First-principles data

Ba4Zr3SnO12 [P4/mmm], +1% biaxial strain in the (001) plane; MACE-MPA-0 (machine-learned potential); strain energy: 2.773 meV per atom; average of the two in-plane principal stresses (tension taken as positive): 2.847 GPa
Mg2AuAg [Fm-3m], -1.5% biaxial strain in the (111) plane; DFT (LDA) (remark: doubtful); strain energy: 4.990 meV per atom
CaMgZn4As4 [P2/m], -1.2% biaxial strain in the (001) plane; DFT-PBEsol; strain energy: 2.378 meV per atom; average of the two in-plane principal stresses (tension taken as positive): -1.607 GPa
Fe7Co [Im-3m], -1% uniaxial strain along [110]; MEAM (force field); strain energy: 0.806 meV per atom; uniaxial stress σ (positive in tension): -2.193 GPa
B2 CoAl [Pm-3m], +1% biaxial strain in the (001) plane; CHGNet 0.3.0 (machine-learned potential); strain energy: 1.388 meV per atom; average of the two in-plane principal stresses (tension taken as positive): 1.813 GPa
In2Ga2SeTe3 [Fmm2], -1.5% biaxial strain in the (100) plane; DFT-r2SCAN; strain energy: 1.862 meV per atom; average of the two in-plane principal stresses (tension taken as positive): -0.619 GPa
Mg5Cd3S8 [P-4], -0.5% uniaxial strain along [100]; WC; strain energy: 0.048 meV per atom; uniaxial stress σ (positive in tension): -0.132 GPa
NaBaCeAsO6 [F-43m], -3% biaxial strain in the (001) plane; DFT-PBEsol; strain energy: 27.98 meV per atom; average of the two in-plane principal stresses (tension taken as positive): -11.46 GPa
Pb2RuTaO6 [P4/mmm], +2% uniaxial strain along [001], other dimensions held; MACE-MPA-0 (machine-learned potential); strain energy: 3.939 meV per atom; uniaxial stress σ (positive in tension): 4.531 GPa
3C-SiC [F-43m], -2% biaxial strain in the (001) plane; DFT-PBEsol; strain energy: 11.66 meV per atom; average of the two in-plane principal stresses (tension taken as positive): -9.215 GPa
ZnCd5Te6 [P31m], -2% biaxial strain in the (0001) plane; DFT-PBEsol; strain energy: 6.603 meV per atom; average of the two in-plane principal stresses (tension taken as positive): -1.621 GPa
IrPt3Ni4Si8 [Pm], +0.8% uniaxial strain along [100]; SevenNet-0 (machine-learned potential); strain energy: 0.249 meV per atom; uniaxial stress σ (positive in tension): 0.708 GPa